{"compound": "Al2MgSc3", "space_group": "P4/mmm", "method": "DFT-r2SCAN", "L*": 83, "CIELAB a*": -4, "b*": 5, "CIELAB chroma": 6}
{"compound": "Ag2Pt7Ba3", "space_group": "R-3m", "method": "DFT-r2SCAN", "density of electronic states at εF [per eV per atom]": 0.40}
{"compound": "ordered SnTe0.5Se0.5", "space_group": "Pmc2_1", "system": "recoil-free γ-ray resonance absorption by tin-119", "method": "r²SCAN+rVV10", "average isomer shift relative to CaSnO3 or SnO2 [mm/s]": 3.26}
{"compound": "InPd8Te2", "space_group": "C2/m", "method": "DFT-r2SCAN", "palladium 4d density of states at the Fermi energy per eV per palladium atom": 0.30, "indium 5s density of states at the Fermi energy per eV per indium atom": 0.13, "indium 5p density of states at the Fermi energy per eV per indium atom": 0.18, "tellurium 5s density of states at the Fermi energy per eV per tellurium atom": 0.041, "tellurium 5p density of states at the Fermi energy per eV per tellurium atom": 0.47}
{"compound": "C6H6N2S", "space_group": "P2_1/c", "method": "r²SCAN+rVV10", "DOS effective mass md* of the conduction band [m₀]": 18, "electron effective density of states (Nc) at 300 K [per cm³]": 1.9e+21, "CB1–CB2 separation [eV]": 0.00, "hole effective mass [m₀]": 8.9, "density of states effective mass of holes [m₀]": 9.3, "hole effective density of states (Nv) at 300 K [per cm³]": 7.1e+20}
{"compound": "Cr4OF11", "space_group": "C2", "method": "r²SCAN+U shifted to the HSE06 gap", "computed E_onset − Eg [eV]": 0.25, "E_onset (direct absorption, α = 10/μm) [eV]": 3.03, "absorption coefficient at 589 nm from direct transitions [per μm]": 0.00, "η_max of an ideal 0.5 μm thick solar cell (direct transitions only) [%]": 5.7}
{"compound": "Pa2BiTl3O9", "space_group": "P-3m1", "method": "DFT-r2SCAN", "mh (∥ ab) [m₀]": 0.72, "c-axis hole effective mass [m₀]": 0.71}
{"compound": "Fe3K6Br14", "space_group": "P1", "method": "r²SCAN+U+rVV10 shifted to the HSE06 gap", "computed E_onset − Eg [eV]": 1.04, "E_onset (direct absorption, α = 10/μm) [eV]": 3.07, "absorption coefficient at 589 nm from direct transitions [per μm]": 0.00, "η_max of an ideal 0.5 μm thick solar cell (direct transitions only) [%]": 6.1}